Formula	Space group	Theory	Result
cubic Hf$_2$PdRe	Fm$\bar{3}$m, No. 225	r²SCAN+rVV10	theoretical density 15.45 g cm⁻³; energy relative to competing phases 58 meV/atom; cohesive energy per atom 7.01 eV atom⁻¹; Fermi-level density of states 0.73 per eV per atom
monoclinic ClH$_2$LaO$_2$	P2$_1$/m, No. 11	r²SCAN	theoretical density 4.30 g cm⁻³; energy relative to competing phases -43 meV/atom; cohesive energy per atom 4.92 eV atom⁻¹